formula	space group	case	functional	VBM depth below vacuum [eV]
1:2 ordered perovskite barium nickel niobate (01-12) surface	-	outermost layer half a layer of O, subsurface Ba, from the bulk band edges	DFT-HSE06	6.32
Cu6GeWS8	P63mc	(10-11) surface, ending in 4 S over Cu2S2, from the bulk band edges	DFT-HSE06	6.04
RbMgCO3F (11-20) surface	P-62m, No. 189	outermost layer 2 Rb, subsurface 2 O, from the bulk band edges	DFT-HSE06	5.36
BaVO6P (0 0 1) surface	P2_1/c, No. 14	outermost layer O, subsurface BaV, from the bulk band edges	DFT-HSE06	8.20